Computed values

PET-MAD-S 1.6 (machine-learned potential) run on Ca2N2Cl (space group C2/c) (remark: without LO-TO splitting) finished: highest-frequency Γ mode without LO–TO splitting = 1288 cm^-1
DFT (PBEsol) run on Gd4BiSbN4 (space group P4/mmm) (remark: without LO-TO splitting) finished: highest-frequency Γ mode without LO–TO splitting = 534 cm^-1